| crystal | symmetry | case | functional | remark | result | measured |
|---|---|---|---|---|---|---|
| Pb<sub>2</sub>Sn<sub>2</sub>HgSe<sub>5</sub> | Cm | - | LAK | doubtful | hole mass (harmonic mean over directions) 0.232 m_e | - |
| KAlSeTe | I212121 | - | r2SCAN meta-GGA | - | static dielectric constant 8.6 | - |
| Rh | P63/mmc | +1% biaxial strain in the (0001) plane | r2SCAN meta-GGA | - | phonon-limited resistivity at 300 K 8.9 μΩ cm | unstrained Rh (phase not stated): resistivity 4.3 μΩ cm (293 K, soft) |
| BaLaAgS<sub>3</sub> | Cmcm | - | r2SCAN meta-GGA | without LO-TO splitting | highest zone-center phonon 267 cm⁻¹ | - |